Calculated properties

formula & symmetry & experiment & functional & result \\
\hline
La3Ru2Pd & P4/mmm & - & DFT-r2SCAN & optical reflectivity R at 450 nm 53 %; optical reflectivity R at 550 nm 53 %; optical reflectivity R at 633 nm 54 %; optical reflectivity R at 650 nm 54 % \\
MgZn2-type TbTc₂ & - & - & DFT-r2SCAN & optical reflectivity R at 450 nm 62 %; optical reflectivity R at 550 nm 63 %; optical reflectivity R at 633 nm 64 %; optical reflectivity R at 650 nm 65 % \\
La₂Rh₂Ga₃ & C2/m, #12 & - & DFT-r2SCAN & real dielectric function ε_1(633 nm) -1.6; imaginary part of the dielectric constant at a wavelength of 633 nm 19 \\
Ni₂MnSi & P4/mmm, #123 & - & DFT-r2SCAN & V_zz(Ni) -5.36 ×10²¹ V/m²; EFG asymmetry (Ni) 0.21; unsigned quadrupole coupling constant (QCC) of Ni 21.0 MHz; frequency of the uppermost Ni NQR line 10.6 MHz; V_zz(Mn) -4.30 ×10²¹ V/m²; EFG asymmetry (Mn) 0.06 \\
YSc2N3 & P-3m1 & - & DFT-r2SCAN & elastic stiffness constant C11 390 GPa; elastic stiffness constant C12 100 GPa; elastic stiffness constant C13 90.2 GPa; elastic stiffness constant C33 411 GPa; elastic stiffness constant C44 146 GPa; elastic stiffness constant C14 -12.3 GPa \\
YCuAg₂ & Cmcm, #63 & - & DFT-r2SCAN & cell volume per atom 18.9 Å^3/atom \\
RbAgH2Br4 & I222 & - & r2SCAN+rVV10 & m_e* along a 0.32 m_0; conduction-band effective mass along b 0.42 m_0; electron effective mass along c 0.43 m_0 \\
NbMn₄Pt & F4̄3m, #216 & - & DFT-r2SCAN & unsigned quadrupole coupling constant (QCC) of Mn 17.2 MHz; frequency of the uppermost Mn NQR line 4.74 MHz \\
CuAs7PS7Br & P21/c & - & r2SCAN+rVV10 & Cu 3d orbital occupancy per atom 9.7; DOS-weighted average of E − E_VBM over occupied Cu 3d states -1.50 eV; As 4s orbital occupancy per atom 1.8; DOS-weighted average of E − E_VBM over occupied As 4s states -9.88 eV; As 4p orbital occupancy per atom 3.0; P 3p orbital occupancy per atom 3.1 \\
CuIn₅Se₈ & C2, #5 & - & r2SCAN+rVV10 & cell volume per atom 27.4 Å^3/atom \\
Tm2Ni2In & Cmmm & - & DFT-r2SCAN & elastic stiffness constant C44 46.9 GPa; elastic stiffness constant C55 55.4 GPa; elastic stiffness constant C66 62.8 GPa \\
Sc₂NiAuC & P4/mmm, #123 & - & DFT-r2SCAN & Fermi-level density of states 0.63 per eV per atom \\
C₁₆H₁₈N₂Zn & P1̄, #2 & - & r2SCAN+rVV10 & N 2p orbital occupancy per atom 3.5; DOS-weighted average of E − E_VBM over occupied N 2p states -5.21 eV; H 1s orbital occupancy per atom 0.7; DOS-weighted average of E − E_VBM over occupied H 1s states -5.90 eV; Zn 3d orbital occupancy per atom 9.9; DOS-weighted average of E − E_VBM over occupied Zn 3d states -5.07 eV \\
Ti3ZnB4 & Pmmm & - & DFT-r2SCAN & real dielectric function ε_1(633 nm) 1.4; imaginary part of the dielectric constant at a wavelength of 633 nm 23 \\
Na₂USn₂S₆ & C2/m, #12 & - & r2SCAN+rVV10 shifted to the HSE06 gap & n (λ = 589 nm, E nearly ⊥ ab) 2.57; refractive index for 589 nm light polarised parallel to the b-axis 3.90; index of refraction at 3° to the a-axis for a wavelength of 589 nm 4.04 \\
SrCa₂Al₂Ge₂ & Immm, #71 & - & DFT-r2SCAN & VLT (10 nm film) 28 %; width of the hyperbolic region 0.39 eV; average interband ε₂ between 800 and 2500 nm 7.7 \\
Mg4Pt5Sn6 & R3m & - & DFT-r2SCAN & free-carrier plasma frequency 5.75 eV; v_F,rms 8.33 ×10⁵ m/s; λ × ρ_0 12.9 ×10⁻¹⁶ Ω m²; smallest principal plasma frequency 4.89 eV; ħω_p (max) 6.14 eV; resistivity × MFP along the best axis 11.2 ×10⁻¹⁶ Ω m² \\
Ra₂CeIrO₆ & Fm3̄m, #225 & - & DFT-r2SCAN & imaginary part of the interband dielectric function at 0.5 eV 0.28; imaginary part of the interband dielectric function at 0.75 eV 0.04; imaginary part of the interband dielectric function at 1 eV 0.06; imaginary part of the interband dielectric function at 1.25 eV 2.0; imaginary part of the interband dielectric function at 1.5 eV 5.2; imaginary part of the interband dielectric function at 2 eV 2.7 \\
BaIn₂ZrCl₈ & P2/m, #10 & - & r2SCAN+rVV10 & shortest Zr–Cl bond length 2.42 angstrom; shortest In–Cl bond length 2.95 angstrom; shortest Ba–Cl bond length 3.06 angstrom \\
CaCr₂S₄ & Imma, #74 & - & DFT-r2SCAN & CBM effective mass 0.55 m_0 \\
HfTa₅Nb₆ & Immm, #71 & - & DFT-r2SCAN & imaginary part of the interband dielectric function at 0.5 eV 95; imaginary part of the interband dielectric function at 0.75 eV 29; imaginary part of the interband dielectric function at 1 eV 17; imaginary part of the interband dielectric function at 1.25 eV 14; imaginary part of the interband dielectric function at 1.5 eV 12; imaginary part of the interband dielectric function at 2 eV 8.9 \\
KHg2Np3Cl12 & C2/m & - & r2SCAN+U & net spin magnetisation including spin-orbit coupling 9.62 μB per formula unit \\
cinnabar-type mercury selenide & - & HgSe (F-43m): refractive index 3.46 (at 589 nm); HgSe (cubic, F-43m): electronic permittivity 11 & r2SCAN+rVV10 shifted to the HSE06 gap & zero-frequency electronic refractive index 3.13; electronic part of the relative permittivity (ε_el) 9.83; index of refraction at 589 nm 3.63; optical anisotropy Δn in the long-wavelength limit 0.263; optical birefringence at 589 nm 0.407; direct absorption edge (α = 1 μm⁻¹) 1.63 eV \\
Mn₃Cr₃Sn₂O₁₆ & Cm, #8 & - & r2SCAN+U & elastic stiffness constant C11 278 GPa; elastic stiffness constant C12 95.6 GPa; elastic stiffness constant C13 85.4 GPa; elastic stiffness constant C22 279 GPa; elastic stiffness constant C23 87.0 GPa; elastic stiffness constant C33 202 GPa \\